Calculated properties

formula	symmetry	case	functional	result
BiTi2O6	C2/c	-	r2SCAN+rVV10	heat of formation -2.6 eV/atom
B2 Co1 Nb2	P4/mbm, no. 127	j: 0.43, double counting: fixed, bands: pbesol, kelvin: 600	PBEsol+DMFT at 600 K with J = 0.43 eV and a fixed double counting, paramagnetic	DMFT spectral gap in the paramagnetic state 0.0 eV; mass enhancement m*/m from DFT+DMFT 1.70; coefficient of the T-linear electronic heat capacity per formula unit in DMFT 32.9 mJ/(mol K²); maximum single-axis long-lived local moment of the paramagnetic phase from DMFT 0.65 μ_B; largest instantaneous local magnetic moment along one axis from DMFT 1.69 μ_B